First-principles data

Zr2CuAu3In2 (112) surface (space group P-4m2, No. 115) / DFT (r2SCAN) / surface energy γ 1.19 J m⁻²
HfSiO4 (space group I41/amd, No. 141), ion: O, by: vacancy, directions: 3 / r2SCAN (on a learned potential's structures, which DFT didn't relax again where its forces were small, with any size correction from that potential's own relaxations) (remark: here with no correction for the supercell's size) / activation barrier for oxygen vacancy migration in three dimensions 0.97 eV
SrHf(BO3)2 (space group R-3, No. 148) / hybrid DFT (HSE06) / theoretical band gap 7.04 eV
La4MgBi2 (space group I-42d, No. 122) / DFT (r2SCAN) / maximum atomic magnetic moment μ_max 0.12 μ_B / μ_0M 0.00 T / absolute DOS spin polarization at E_F 0.00 % / energetic preference for ferromagnetism over the lowest-lying alternative ordering -6 meV per magnetic atom
Pt14IrMoS16 (space group Cm) / DFT (r2SCAN) / total magnetic moment per atom 0.00 μ_B/atom
Fe4AlSi3 (space group P4/mmm, No. 123) / DFT (r2SCAN) / K_0 260 GPa
Zn9O8(OH)F (space group Cm, No. 8) / HSE06+D3 / theoretical band gap 2.53 eV
Be4TeSe3 (space group I-42m) / DFT (r2SCAN) / theoretical density 4.50 g cm⁻³ / energy relative to competing phases 27 meV/atom / cohesive energy per atom 3.92 eV per atom
Al3C (10-17) surface (space group R-3m, No. 166) / DFT (r2SCAN) / electron work function 3.92 eV
Nb2MoCN2 (space group P-6m2) / DFT (r2SCAN) / theoretical density 8.32 g cm⁻³ / energy relative to competing phases 34 meV/atom / cohesive energy per atom 6.86 eV per atom / DOS at the Fermi level 0.14 per eV per atom
Ho3Pt (031) surface (space group Pnma, No. 62) / DFT (r2SCAN) / electron work function 3.36 eV
Zr30Ag5In12Ga (space group I422), (112) surface / DFT (r2SCAN) / electron work function 3.67 eV
MgV2F12 (space group P-3, No. 147) / r2SCAN+U+rVV10 / sliding energy barrier 1.46 meV/Å^2 / energy barrier for interlayer sliding at the more resistant gap if two exist 1.46 meV/Å^2
(NH4)4KMgZn6In2F21 (space group P1), (001) surface / DFT (r2SCAN) / surface energy γ 0.42 J m⁻²
PdBi (space group P63/mmc), (11-22) surface, slab: large / DFT (r2SCAN) / E_ads(H) from r2SCAN 0.12 eV / CO adsorption energy (r2SCAN) -0.93 eV / atomic hydrogen adsorption energy minus CO adsorption energy from the r²SCAN meta-GGA 1.05 eV
TcSn15Ge31Si16O (space group P1, No. 1) / hybrid DFT (HSE06) / theoretical band gap 0.43 eV